First-principles data

DFT-r2SCAN predicts that Cr7Ge in Pm-3, no. 200 (+1% (111) biaxial strain) has a mean atomic volume of 11.8 Å^3/atom.
DFT-PBEsol gives Zr8Nb in I4/mmm, no. 139 a mean atomic volume of 21.4 Å^3/atom.